DFT results

When ZrZn (Pnma) is calculated with r²SCAN, the DOS near E_F (about ±0.2 eV) is 0.573 states/eV per atom.
When MoFeCoSi (F-43m) is calculated with r²SCAN, the DOS near E_F (about ±0.2 eV) is 0.582 states/eV per atom, the average Fermi velocity is 3.272 10⁵ m/s, the spin polarization P close to the Fermi level is 84.01 % and the largest on-site spin moment is 1.395 Bohr magnetons.
When CaMg2Cd2 (I4/mmm) is calculated with TM, the DOS near E_F (about ±0.2 eV) is 0.556 states/eV per atom.
We ran HSE06 on A15 V3Sn and found that its DOS near E_F (about ±0.2 eV) is 0.806 states/eV per atom.
We ran mBEEF on ZrAuZn4 (P6/mmm) and found that its DOS near E_F (about ±0.2 eV) is 0.383 states/eV per atom.
We ran HSE06 on ordered Sn0.5Si0.125Ge0.375 (R3m) and found that its DOS near E_F (about ±0.2 eV) is 0.049 states/eV per atom.
When CaIrRh (Imma) (on the lattice of SrIrRh) is calculated with PBEsol, the DOS near E_F (about ±0.2 eV) is 1.046 states/eV per atom, the Drude plasma energy ħω_p averaged over directions is 3.875 eV and the direction-averaged resistivity scaling figure of merit (ρ_0λ) is 12.71 10⁻¹⁶ Ω m².
When IrO2 (P42/mnm) (+3% uniaxial strain along [001]) is calculated with MS-B86bl, the DOS near E_F (about ±0.2 eV) is 0.493 states/eV per atom, the ΔE vs. the undeformed cell is 15.18 meV per atom and the σ_uniaxial (tensile > 0) is 15.34 GPa.
When Cu5Al (Cmmm) is calculated with r²SCAN, the DOS near E_F (about ±0.2 eV) is 0.286 states/eV per atom.
We ran optB86b-vdW on Ta3ZrW2C3 (P3m1) and found that its DOS near E_F (about ±0.2 eV) is 0.484 states/eV per atom.
When MnFeSn2 (Fm-3m) is calculated with HSE12s, the DOS near E_F (about ±0.2 eV) is 0.408 states/eV per atom, the spin polarization P close to the Fermi level is -13.36 % and the largest on-site spin moment is 4.676 Bohr magnetons.
We ran r²SCAN on TiNbNi2Zn2 (P-3m1) and found that its DOS near E_F (about ±0.2 eV) is 0.423 states/eV per atom, its Drude plasma energy ħω_p averaged over directions is 4.320 eV, its intraband plasma frequency ω_p (E ∥ ab) is 3.368 eV, its c-axis unscreened plasma energy is 5.771 eV, its direction-averaged resistivity scaling figure of merit (ρ_0λ) is 13.39 10⁻¹⁶ Ω m² and its ρ_0λ within the basal plane is 18.35 10⁻¹⁶ Ω m².
When Ag2ZnGeSeTe3 (Cm) is calculated with OFR2, the DOS near E_F (about ±0.2 eV) is 0.094 states/eV per atom.
We ran HSE06 on SrPdCd4 (P-6m2) (in the SrPdAg4 lattice) and found that its DOS near E_F (about ±0.2 eV) is 0.433 states/eV per atom.
When Si5C (I-4m2) (under biaxial strain of +1.5% in the (001) plane) is calculated with r²SCAN, the DOS near E_F (about ±0.2 eV) is 0.027 states/eV per atom, the ΔE vs. the undeformed cell is 4.964 meV per atom and the average in-plane stress (tensile positive) is 3.182 GPa.
When MgPtCu4 (F-43m) is calculated with LDA, the DOS near E_F (about ±0.2 eV) is 0.354 states/eV per atom.